compound  system  theory  remark  log10 of the reactive sticking coefficient at 300 °C, neglecting site blocking by the layer
CH₃CH₂I(ads) → CH₃CHI(ads) + H(ads) on Ir(111) at a CH₂CHCH₂ precoverage of 2.9 nm⁻²  1.03 nm² surface supercell  harmonic transition-state theory on r2SCAN+rVV10//rev-vdW-DF2  the same calculation in rev-vdW-DF2 missed its lab check on clean surfaces' barriers; the layer rearranges into a higher form than its reference, and a lower one may exist; any barrier to entering the layer is left out  -3.9
CH₃OH(ads) → CH₂OH(ads) + H(ads) on Mo(110) at a CO precoverage of 7.1 nm⁻²  1.12 nm² surface supercell  harmonic transition-state theory on optB88-vdW//rev-vdW-DF2  the same calculation in rev-vdW-DF2 missed its lab check on clean surfaces' barriers; any barrier to entering the layer is left out  -0.6
elementary step HCOOH* → HCO* + OH* on the Rh(111) surface precovered by acetylacetonate (1.9 per nm²)  1.57 nm² cell, acac: acetylacetonate  harmonic transition-state theory on RPBE//rev-vdW-DF2  any barrier to entering the layer is left out  -11.3
the reaction Ru(hfac)2(CO)2* → Ru(hfac)(CO)2* + hfac* on Ru(0001) precovered with 3.8 NH per nm²  1.59 nm² cell, hfac: hexafluoroacetylacetonate  harmonic transition-state theory on optB88-vdW//rev-vdW-DF2  the same calculation in rev-vdW-DF2 missed its lab check on clean surfaces' barriers; any barrier to entering the layer is left out; DFT didn't follow the whole path; may be too fast, as any rise to the separated fragments isn't counted  0.0